Simulation summary

## Co₃Ga₂Al [No. 139]
DFT (r2SCAN) results
remark: doubtful: it includes the strain energy of another functional's geometry
formation energy from the elements: -0.32 eV/atom

## MnFe₂Sn [No. 123]
DFT (r2SCAN) results
remark: doubtful: it includes the strain energy of another functional's geometry
formation energy from the elements: 0.28 eV/atom

## HfZrNb₂Ga₂ [No. 123]
rMS-RPBEl results
remark: doubtful: it includes the strain energy of another functional's geometry
formation energy from the elements: -0.46 eV/atom

## CO₂ [No. 136], started as P41212
rVV10 results
formation energy from the elements: -1.44 eV/atom

## FeGa₆Ge₂ [No. 189]
hybrid DFT (HSE06) results
formation energy from the elements: 0.21 eV/atom

## TaNb3Pt8 [Immm]
AM05 results
remark: doubtful: it includes the strain energy of another functional's geometry
formation energy from the elements: -0.68 eV/atom

## TaWCo₆ [No. 25]
PET-OMat-S (machine-learned potential) results
formation energy from the elements: -0.13 eV/atom

## NdBiO₂Te [No. 11]
DFT (PBEsol) results
formation energy from the elements: -1.91 eV/atom

## Pb₂ZrTaO₆ [No. 225]
DFT (PBEsol) results
formation energy from the elements: -2.30 eV/atom

## MnCoTiSi₂ [No. 119]
SOGGA results
formation energy from the elements: -0.56 eV/atom

## Nb₂CoAl₃ [No. 166]
DFT (PBEsol) results
formation energy from the elements: -0.44 eV/atom

## NbW₃Se₈ [No. 25]
HSE06+D3(BJ) results
remark: doubtful: it includes the strain energy of another functional's geometry
formation energy from the elements: -0.69 eV/atom

## Ba₂Pd₄As₃Sb [No. 115]
hybrid DFT (HSE06) results
remark: doubtful: it includes the strain energy of another functional's geometry
formation energy from the elements: -0.89 eV/atom

## ZrPt₆Ag [No. 38]
DFT (PBEsol) results
formation energy from the elements: -0.54 eV/atom

## Ti₂Ag₃ [No. 139]
SCAN+rVV10 results
remark: doubtful: it includes the strain energy of another functional's geometry
formation energy from the elements: 0.02 eV/atom

## Cr2SbTe6 [P-31m]
r2SCAN+rVV10 results
formation energy from the elements: -0.25 eV/atom